Rh(111) surface under thermal ALD of Rh with [RhCl(CO)2]2 and Si2H6 supplied in turn, doses: 10 Pa for 2 s then 100 Pa for 10 s, with 5 s purges
functional: a mean-field microkinetic model on RPBE//rev-vdW-DF2 (worse than guessing on published processes)
remark: this model missed its lab check; the model has no sink for the precursor's carbon, so any that stays limits growth; some by-products' volatility is assumed; unlimited, CVD-like growth from an endless supply of gas, with solid Rh2Si favoured
net Rh deposition per ALD cycle at 200 °C: 48 atoms/nm²

[RhCl(PF3)2]2/purge/SiH3Cl/purge sequence for thermal RhSi ALD on MnP-structured RhSi(011) with Si termination (cell axes b < a < c), doses: 10 Pa for 2 s then 100 Pa for 10 s, with 5 s purges
functional: a mean-field microkinetic model on RPBE//rev-vdW-DF2 (worse than guessing on published processes)
remark: this model missed its lab check; growth from the precursor alone may be false; some by-products' volatility is assumed; saturation is unsure, as dense layers rebuild the surface; no growth of RhSi; that may be false, as this functional puts deposition too far uphill
net Rh deposition per ALD cycle at 100 °C: 0.00 atoms/nm²
net Si deposition per ALD cycle at 100 °C: 0.00 atoms/nm²